Computed values

Calculations on BiGaGeO5 in C2/c, no. 15 with r2SCAN shifted to the HSE06 gap yield a principal refractive index at 589 nm (11° from a) of 2.12, a b-axis refractive index at 589 nm of 2.17 and a n (λ = 589 nm, E at 33° to c) of 2.18.
With r2SCAN shifted to the HSE06 gap, we obtain for NaYSiS4 in P21/m, no. 11 a refractive index n for 589 nm light polarised almost normal to the a–b plane of 2.24, a b-axis refractive index at 589 nm of 2.27 and a principal refractive index at 589 nm (8° from a) of 2.33.
With r2SCAN shifted to the HSE06 gap+SOC, we obtain for Cs2KPb2Cl7 in I4/mmm, no. 139 a n⊥c (λ = 589 nm) of 2.10 and a c-axis refractive index at 589 nm of 1.95.
With r2SCAN+rVV10 shifted to the HSE06 gap, we obtain for K3YU2Te6 in C2/m, no. 12 an a-axis refractive index at 589 nm of 2.20, a b-axis refractive index at 589 nm of 2.20 and a refractive index at 589 nm normal to the ab plane of 2.33.
With r2SCAN shifted to the HSE06 gap, we obtain for AgSbSe2F6 in C2/c, no. 15 a n (λ = 589 nm, E at 8° to c) of 1.84, a refractive index at 589 nm for light polarized almost perpendicular to the bc plane of 1.92 and a b-axis refractive index at 589 nm of 1.93.
With r2SCAN shifted to the HSE06 gap, we obtain for YAgTe2O8 in I-4, no. 82 a n⊥c (λ = 589 nm) of 2.17 and a c-axis refractive index at 589 nm of 2.09.
Calculations on Ca2AgUS5 in Cmc21, no. 36 with r2SCAN shifted to the HSE06 gap yield an a-axis refractive index at 589 nm of 2.75, a b-axis refractive index at 589 nm of 3.00 and a c-axis refractive index at 589 nm of 2.57.
With r2SCAN+U shifted to the HSE06 gap, we obtain for GdCo2CmO6 in Pmc21, no. 26 an a-axis refractive index at 589 nm of 2.56, a b-axis refractive index at 589 nm of 2.55 and a c-axis refractive index at 589 nm of 2.58.
With r2SCAN shifted to the HSE06 gap, we obtain for Na3CrPu2Se6 in C2/m, no. 12 a b-axis refractive index at 589 nm of 2.17, a refractive index n for 589 nm light polarised almost normal to the a–b plane of 2.46 and a principal refractive index at 589 nm (9° from a) of 3.18.
Calculations on RbUOCl4 in C2/m with r2SCAN+rVV10 shifted to the HSE06 gap yield a b-axis refractive index at 589 nm of 1.79, a refractive index at 589 nm for light polarized almost perpendicular to the bc plane of 1.80 and a n (λ = 589 nm, E at 4° to c) of 1.86.
With r2SCAN shifted to the HSE06 gap+SOC, we obtain for Fe2P-type barium diiodide a n⊥c (λ = 589 nm) of 2.14 and a c-axis refractive index at 589 nm of 2.10.
Calculations on BaLaNiTe3 in Cmcm, no. 63 with r2SCAN+rVV10 shifted to the HSE06 gap yield an a-axis refractive index at 589 nm of 3.25, a b-axis refractive index at 589 nm of 2.93 and a c-axis refractive index at 589 nm of 3.00.
Calculations on magnesium ferrite in C2/m, no. 12 with r2SCAN+U shifted to the HSE06 gap yield a refractive index n at 589 nm for polarisation normal to (100) of 1.98, a RI at 589 nm (vibration direction 14° from b) of 2.25 and a n (λ = 589 nm, E at 14° to c) of 2.28.
Calculations on BaRuVO6 in P312 with r2SCAN shifted to the HSE06 gap yield a n⊥c (λ = 589 nm) of 2.90 and a c-axis refractive index at 589 nm of 2.30.
Calculations on C11H11NOS2 in P-1, no. 2 with r2SCAN+rVV10 shifted to the HSE06 gap yield a n (λ = 589 nm, E at 35° to c) of 1.62, a RI at 589 nm (vibration direction 40° from b) of 2.00 and a principal refractive index at 589 nm (34° from a) of 2.53.
Calculations on Cs2TaBr4F2 in C2/m, no. 12 with r2SCAN+rVV10 shifted to the HSE06 gap yield a principal refractive index at 589 nm (9° from a) of 1.69, a b-axis refractive index at 589 nm of 1.84 and a refractive index n for 589 nm light polarised almost normal to the a–b plane of 1.84.
Calculations on C9H10BrNO in Cc, no. 9 with r2SCAN+rVV10 shifted to the HSE06 gap yield a refractive index at 589 nm normal to the ab plane of 1.59, a b-axis refractive index at 589 nm of 1.76 and an a-axis refractive index at 589 nm of 2.11.
With r2SCAN+rVV10 shifted to the HSE06 gap, we obtain for Sr4AsI5 in C2/m a refractive index n for 589 nm light polarised almost normal to the a–b plane of 2.15, a principal refractive index at 589 nm (3° from a) of 2.17 and a b-axis refractive index at 589 nm of 2.19.
With r2SCAN+rVV10 shifted to the HSE06 gap, we obtain for TiSn2Se6 in C2/m, no. 12 a b-axis refractive index at 589 nm of 3.00, a n (λ = 589 nm, E at 12° to c) of 2.91 and a principal refractive index at 589 nm (26° from a) of 3.36.
Calculations on CaCuF6 in C2/m, no. 12 with r2SCAN shifted to the HSE06 gap yield a b-axis refractive index at 589 nm of 2.16, a principal refractive index at 589 nm (22° from a) of 2.18 and a n (λ = 589 nm, E at 44° to c) of 2.58.
With r2SCAN+U shifted to the HSE06 gap, we obtain for LaYMo2O8 in I-4 a n⊥c (λ = 589 nm) of 2.33 and a c-axis refractive index at 589 nm of 2.22.
Calculations on Tl2HgNp3O12 in C2/m with r2SCAN shifted to the HSE06 gap yield a principal refractive index at 589 nm (11° from a) of 2.16, a b-axis refractive index at 589 nm of 2.24 and a n (λ = 589 nm, E at 40° to c) of 2.29.
With r2SCAN+rVV10 shifted to the HSE06 gap, we obtain for Ta3I7 in Cmce, no. 64 an a-axis refractive index at 589 nm of 1.11, a b-axis refractive index at 589 nm of 3.08 and a c-axis refractive index at 589 nm of 1.99.
Calculations on Rb2Hg3Br8 in C2/m, no. 12 with r2SCAN+rVV10 shifted to the HSE06 gap yield a principal refractive index at 589 nm (27° from a) of 1.82, a b-axis refractive index at 589 nm of 1.90 and a n (λ = 589 nm, E at 45° to c) of 2.07.
With r2SCAN shifted to the HSE06 gap, we obtain for Sr3Sn2O7 in I4/mmm, no. 139 a n⊥c (λ = 589 nm) of 1.90 and a c-axis refractive index at 589 nm of 1.91.
Calculations on manganese(II) metavanadate in C2/c, no. 15 with r2SCAN+U shifted to the HSE06 gap yield a n (λ = 589 nm, E at 8° to c) of 2.15, a b-axis refractive index at 589 nm of 2.37 and a refractive index at 589 nm for light polarized almost perpendicular to the bc plane of 2.46.
With r2SCAN+rVV10 shifted to the HSE06 gap, we obtain for caesium tetrabromocadmate in P21/c, no. 14 a principal refractive index at 589 nm (6° from a) of 1.76, a refractive index n for 589 nm light polarised almost normal to the a–b plane of 1.76 and a b-axis refractive index at 589 nm of 1.79.
Calculations on C8H6Cu2I2N2 in P21/c, no. 14 with r2SCAN+rVV10 shifted to the HSE06 gap yield a principal refractive index at 589 nm (14° from a) of 2.22, a n (λ = 589 nm, E at 28° to c) of 2.59 and a b-axis refractive index at 589 nm of 3.00.
Calculations on SrBi2O6 in P-31m, no. 162 with r2SCAN shifted to the HSE06 gap yield a n⊥c (λ = 589 nm) of 2.12 and a c-axis refractive index at 589 nm of 2.04.
With r2SCAN+U shifted to the HSE06 gap, we obtain for Na2NiAlO4 in P2/m, no. 10 a refractive index n for 589 nm light polarised almost normal to the a–b plane of 1.95, a b-axis refractive index at 589 nm of 2.71 and a principal refractive index at 589 nm (4° from a) of 3.78.
With r2SCAN+U shifted to the HSE06 gap, we obtain for UNpO4 in R-3m a n⊥c (λ = 589 nm) of 2.96 and a c-axis refractive index at 589 nm of 3.35.
With r2SCAN+rVV10 shifted to the HSE06 gap, we obtain for C11H18O3S2 in C2, no. 5 a b-axis refractive index at 589 nm of 1.67, a refractive index at 589 nm for light polarized almost perpendicular to the bc plane of 1.69 and a n (λ = 589 nm, E at 4° to c) of 1.74.